Crystal	Case	Functional	Remark	Result
amorphous Ga2O3	O atom (bonded to 3 Ga; 2.72 Å from the defect) at interstitial H (charge -1; as a hydroxyl; nearest metals Ga at 2.4 Å, Ga at 2.4 Å, Ga at 2.6 Å, Ga at 2.6 Å and Ga at 2.6 Å)	r²SCAN	such values missed their lab check; a learned potential made the glass; metals trap two of the electrons; includes a lasting rearrangement of the glass	C_Q (e²qQ/h) of ¹⁷O 5.37 MHz; EFG asymmetry parameter η 0.06
amorphous 1:3:2 indium-gallium-zinc oxide	O atom (bonded to 1 In, 1 Ga and 1 Zn; to 1 In, 2 Ga and 1 Zn without the defect; 1.39 Å from the defect) at an O vacancy (charge +2; the missing O was bonded to 1 In, 2 Ga and 1 Zn; nearest metals In at 2.0 Å, Ga at 2.3 Å, Zn at 2.4 Å, Ga at 2.4 Å and In at 2.7 Å)	r²SCAN	such values missed their lab check; a learned potential made the glass; includes a lasting rearrangement of the glass	C_Q (e²qQ/h) of ¹⁷O 4.60 MHz; EFG asymmetry parameter η 0.60
amorphous 5:1:3 indium-gallium-zinc oxide	O atom (bonded to 2 In and 1 Ga; 2.85 Å from the defect) at interstitial H (charge -1; as H on metal; nearest metals In at 2.0 Å, In at 2.0 Å, Zn at 2.6 Å, Zn at 3.0 Å and Ga at 3.2 Å)	LAK on r2SCAN geometries	such values missed their lab check; a learned potential made the glass; usually not the lowest form at this charge; the sign means little, as η is near 1	C_Q (e²qQ/h) of ¹⁷O -2.88 MHz
indium zinc oxide (amorphous, 1 In per 3 Zn)	O atom (bonded to 4 Zn; 3.23 Å from the defect) at an O vacancy (charge 0; the missing O was bonded to 1 In and 3 Zn; nearest metals In at 1.7 Å, Zn at 1.8 Å, Zn at 2.1 Å, Zn at 2.5 Å and In at 3.3 Å)	HSE06 on r2SCAN geometries	such values missed their lab check; a learned potential made the glass; it may ionize in a larger cell	C_Q (e²qQ/h) of ¹⁷O 2.38 MHz
amorphous InGaZnO4	O atom (bonded to 2 In and 1 Ga; 3.50 Å from the defect) at an O vacancy holding one H (charge -1; as H on metal; the missing O was bonded to 3 In and 1 Zn; nearest metals In at 1.7 Å, Zn at 1.7 Å, In at 2.1 Å, In at 2.5 Å and Ga at 3.6 Å)	LAK on r2SCAN geometries	such values missed their lab check; a learned potential made the glass; it may ionize in a larger cell; metals trap two of the electrons, and in HSE06 such forms are almost never as stable as charge +1	C_Q (e²qQ/h) of ¹⁷O 3.81 MHz
amorphous 1:4:1 indium-gallium-zinc oxide	O atom (bonded to 3 Ga; 2.89 Å from the defect) at an O vacancy (charge +2; the missing O was bonded to 3 Ga; nearest metals Ga at 2.4 Å, Ga at 2.8 Å, Ga at 2.9 Å, Ga at 3.2 Å and Ga at 3.3 Å)	r²SCAN	such values missed their lab check; a learned potential made the glass; includes a lasting rearrangement of the glass	C_Q (e²qQ/h) of ¹⁷O 4.91 MHz; EFG asymmetry parameter η 0.31
amorphous 4:2:3 indium-gallium-zinc oxide	O atom (bonded to 1 In, 2 Ga and 1 Zn; 2.97 Å from the defect) at an O vacancy with one H 3.4 Å away (charge -1; as H on metal; the missing O was bonded to 1 In, 1 Ga and 2 Zn; the metals nearest to the vacant site are In at 1.4 Å, In at 2.1 Å, In at 2.1 Å, Zn at 3.0 Å and Ga at 3.4 Å)	r²SCAN	such values missed their lab check; a learned potential made the glass; metals trap two of the electrons, and in HSE06 such forms are almost never as stable as charge +1	C_Q (e²qQ/h) of ¹⁷O 2.75 MHz; EFG asymmetry parameter η 0.89
amorphous Ga-Zn oxide (Ga:Zn = 5:1)	O atom (bonded to 3 Ga and 1 Zn; 2.77 Å from the defect) at an O vacancy (charge 0; the missing O was bonded to 3 Ga; nearest metals Ga at 1.4 Å, Ga at 1.6 Å, Ga at 2.0 Å, Ga at 2.8 Å and Zn at 3.1 Å)	LAK on r2SCAN geometries	such values missed their lab check; a learned potential made the glass; the sign means little, as η is near 1	C_Q (e²qQ/h) of ¹⁷O -3.05 MHz
amorphous 3:1:1 indium-gallium-zinc oxide	O atom (bonded to 1 In, 1 Ga and 2 Zn at 1.87 to 2.12 Å), defect-free, melt-quenched sample 5	r2SCAN with semicore states	such values missed their lab check; a learned potential made the glass	C_Q (e²qQ/h) of ¹⁷O -2.08 MHz
indium gallium oxide (amorphous, 3 In per 1 Ga)	O atom (bonded to 4 In; 3.46 Å from the defect) at an O vacancy holding one H (charge +1; as H on metal; the missing O was bonded to 3 In and 1 Ga; nearest metals Ga at 2.0 Å, In at 2.1 Å, In at 2.2 Å, In at 2.4 Å and In at 3.6 Å)	r²SCAN	such values missed their lab check; a learned potential made the glass	C_Q (e²qQ/h) of ¹⁷O -1.78 MHz; EFG asymmetry parameter η 0.48
amorphous In-Zn oxide (In:Zn = 5:1)	O atom (bonded to 5 In; to 4 In without the defect; 3.98 Å from the defect) at an O vacancy (charge 0; the missing O was bonded to 2 In and 1 Zn; nearest metals Zn at 1.7 Å, In at 2.1 Å, In at 2.5 Å, Zn at 2.7 Å and In at 3.0 Å)	LAK on r2SCAN geometries	such values missed their lab check; a learned potential made the glass; it may ionize in a larger cell	C_Q (e²qQ/h) of ¹⁷O -2.98 MHz
a-In<sub>2</sub>O<sub>3</sub>	O atom (bonded to 4 In; 3.04 Å from the defect) (the higher in coupling of 2 such) at an O vacancy holding one H (charge +1; as H on metal; the missing O was bonded to 4 In; nearest metals In at 2.0 Å, In at 2.4 Å, In at 2.5 Å, In at 2.6 Å and In at 3.4 Å)	LAK on r2SCAN geometries	such values missed their lab check; a learned potential made the glass	C_Q (e²qQ/h) of ¹⁷O 1.96 MHz
amorphous 1:3:6 indium-gallium-zinc oxide	O atom (bonded to 1 Ga and 2 Zn; 3.36 Å from the defect) at an O vacancy holding one H (charge +1; as H on metal; the missing O was bonded to 4 Zn; nearest metals Zn at 1.8 Å, Zn at 2.1 Å, Zn at 2.7 Å, Zn at 2.8 Å and Ga at 3.5 Å)	LAK on r2SCAN geometries	such values missed their lab check; a learned potential made the glass	C_Q (e²qQ/h) of ¹⁷O 4.76 MHz
indium gallium oxide (amorphous, 1 In per 1 Ga)	O atom (bonded to 1 In and 2 Ga; 2.51 Å from the defect) at interstitial H (charge +1; as a hydroxyl; nearest metals In at 2.5 Å, Ga at 2.5 Å, Ga at 2.7 Å, Ga at 3.1 Å and Ga at 3.1 Å)	r²SCAN	such values missed their lab check; a learned potential made the glass; includes a lasting rearrangement of the glass	C_Q (e²qQ/h) of ¹⁷O 4.00 MHz; EFG asymmetry parameter η 0.59
gallium zinc oxide (amorphous, 1 Ga per 2 Zn)	O atom (bonded to 1 Ga and 3 Zn; 3.66 Å from the defect) at interstitial H (charge +1; as a hydroxyl; nearest metals Zn at 2.2 Å, Ga at 2.5 Å, Zn at 2.5 Å, Zn at 2.9 Å and Ga at 3.0 Å)	LAK on r2SCAN geometries	such values missed their lab check; a learned potential made the glass; the sign means little, as η is near 1	C_Q (e²qQ/h) of ¹⁷O 3.51 MHz
amorphous 3:2:1 indium-gallium-zinc oxide	O atom (bonded to 3 In and 1 Zn; 3.88 Å from the defect) at an O vacancy (charge +2; the missing O was bonded to 1 In, 2 Ga and 1 Zn; nearest metals Zn at 2.4 Å, Ga at 2.5 Å, In at 2.8 Å, Ga at 2.9 Å and Ga at 3.5 Å)	HSE06 on r2SCAN geometries	such values missed their lab check; a learned potential made the glass	C_Q (e²qQ/h) of ¹⁷O -2.49 MHz
gallium zinc oxide (amorphous, 2 Ga per 1 Zn)	O atom (bonded to 3 Ga; 3.14 Å from the defect) at an O vacancy (charge +2; the missing O was bonded to 2 Ga and 1 Zn; nearest metals Ga at 2.0 Å, Ga at 2.3 Å, Zn at 2.5 Å, Ga at 3.1 Å and Ga at 3.4 Å)	r²SCAN	such values missed their lab check; a learned potential made the glass; includes a lasting rearrangement of the glass	C_Q (e²qQ/h) of ¹⁷O 6.11 MHz; EFG asymmetry parameter η 0.57
amorphous 4:1:1 indium-gallium-zinc oxide	O atom (bonded to 3 In and 1 Zn; 2.87 Å from the defect) at an O vacancy holding one H (charge -1; as H on metal; the missing O was bonded to 2 In, 1 Ga and 1 Zn; nearest metals Zn at 2.0 Å, In at 2.2 Å, In at 2.3 Å, Ga at 2.5 Å and Ga at 3.3 Å)	HSE06 on r2SCAN geometries	such values missed their lab check; a learned potential made the glass; it may ionize in a larger cell; metals trap two of the electrons, and in HSE06 such forms are almost never as stable as charge +1	C_Q (e²qQ/h) of ¹⁷O 4.04 MHz
amorphous 2:1:2 indium-gallium-zinc oxide	O atom (bonded to 2 In and 1 Zn; 1.70 Å from the defect) at interstitial H (charge -1; as a hydroxyl; nearest metals Ga at 2.3 Å, Zn at 2.4 Å, In at 2.9 Å, Zn at 3.1 Å and In at 3.3 Å)	r²SCAN	such values missed their lab check; a learned potential made the glass; the structure isn't a minimum in HSE06; metals trap two of the electrons, and in HSE06 such forms are almost never as stable as charge +1; includes a lasting rearrangement of the glass; the sign means little, as η is near 1	C_Q (e²qQ/h) of ¹⁷O 3.82 MHz; EFG asymmetry parameter η 0.90
amorphous 2:1:3 indium-gallium-zinc oxide	O atom (bonded to 1 Ga and 2 Zn; 2.84 Å from the defect) at an O vacancy holding one H (charge +1; as H on metal; the missing O was bonded to 1 In, 1 Ga and 1 Zn; nearest metals Zn at 1.9 Å, In at 2.2 Å, In at 3.0 Å, Zn at 3.1 Å and Zn at 3.1 Å)	r²SCAN	such values missed their lab check; a learned potential made the glass; includes a lasting rearrangement of the glass	C_Q (e²qQ/h) of ¹⁷O -3.60 MHz; EFG asymmetry parameter η 0.63
indium zinc oxide (amorphous, 1 In per 2 Zn)	O atom (bonded to 3 In and 1 Zn; 3.57 Å from the defect) at interstitial H (charge +1; as a hydroxyl; nearest metals Zn at 2.3 Å, Zn at 2.5 Å, In at 2.7 Å, In at 2.7 Å and In at 2.7 Å)	r²SCAN	such values missed their lab check; a learned potential made the glass; the sign means little, as η is near 1	C_Q (e²qQ/h) of ¹⁷O -1.79 MHz; EFG asymmetry parameter η 0.94
amorphous 5:1:6 indium-gallium-zinc oxide	O atom (bonded to 2 In and 2 Zn; 2.63 Å from the defect) at interstitial H (charge -1; as H on metal; nearest metals Zn at 1.7 Å, In at 1.9 Å, Zn at 2.2 Å, Zn at 3.3 Å and Zn at 3.3 Å)	LAK on r2SCAN geometries	such values missed their lab check; a learned potential made the glass; usually not the lowest form at this charge	C_Q (e²qQ/h) of ¹⁷O 1.85 MHz
gallium zinc oxide (amorphous, 1 Ga per 5 Zn)	O atom (neighbours Zn at 1.94 Å (which has 4 O), Zn at 2.02 Å (4 O), Zn at 2.07 Å (4 O), Zn at 2.10 Å (4 O), Zn at 2.28 Å (5 O); 2.67 Å from the defect) at interstitial H (charge -1; as H on metal; nearest metals Zn at 1.7 Å, Zn at 1.8 Å, Zn at 2.8 Å, Zn at 3.3 Å and Zn at 3.4 Å)	r²SCAN	such values missed their lab check; a learned potential made the glass; usually not the lowest form at this charge	C_Q (e²qQ/h) of ¹⁷O 1.41 MHz; EFG asymmetry parameter η 0.55
amorphous 2:3:1 indium-gallium-zinc oxide	O atom (bonded to 1 In and 2 Ga; 2.84 Å from the defect) (the higher in coupling of 2 such) at an O vacancy holding two H (charge 0; as two H on metals; the missing O was bonded to 1 In and 2 Ga; nearest metals Ga at 1.8 Å, In at 2.2 Å, Ga at 2.4 Å, Ga at 3.4 Å and Ga at 3.8 Å)	HSE06 on r2SCAN geometries	such values missed their lab check; a learned potential made the glass	C_Q (e²qQ/h) of ¹⁷O 5.58 MHz